With r2SCAN+rVV10, we obtain for hexagonal ZnIn₂P₂ (space group P6̄m2, No. 187) a total magnetic moment per atom of 0.0 μB/atom. With DFT (r2SCAN), we obtain for GdBi2O4I (space group P4/mmm) a total magnetic moment per atom of 0.0 μB/atom. In experiments on ZnO (P63mc), the saturation moment per atom is 0.0045 μB (298 K, defect-induced magnetism, 480 nm thick film, maximum versus thickness; bulk is diamagnetic, SQUID magnetometry). Calculations on B3 zinc monoxide with DFT (r2SCAN) yield a total magnetic moment per atom of 0.0 μB/atom. Calculations on orthorhombic LaCoZn₂ (space group Cmcm, No. 63) with DFT (PBE) yield a total magnetic moment per atom of 0.0 μB/atom. With DFT (r2SCAN), we obtain for orthorhombic PbTiSiO₅ (space group Fmmm, No. 69) a total magnetic moment per atom of 0.0 μB/atom. With DFT (r2SCAN), we obtain for hexagonal Lu₂Cu₃Al (space group P6₃/mmc, No. 194) a total magnetic moment per atom of 0.0 μB/atom. Calculations on monoclinic AlHAsO₄(OH) (space group Cc, No. 9) with r2SCAN+rVV10 yield a total magnetic moment per atom of 0.0 μB/atom. Calculations on trigonal YCuSn (space group P3m1, No. 156) with DFT (r2SCAN) yield a total magnetic moment per atom of 0.0 μB/atom. With r2SCAN+rVV10, we obtain for tetragonal ThCl₂F₂ (space group I4/m, No. 87) a total magnetic moment per atom of 0.0 μB/atom. With DFT (r2SCAN), we obtain for Zr2Ge (space group I4/mmm) a total magnetic moment per atom of 0.0 μB/atom. Calculations on orthorhombic Zr₄Al₂Pb (space group Cmmm, No. 65) with DFT (r2SCAN) yield a total magnetic moment per atom of 0.0 μB/atom. Calculations on orthorhombic Na₃GaGeO₅ (space group Pna2₁, No. 33) with r2SCANh yield a total magnetic moment per atom of 0.0 μB/atom.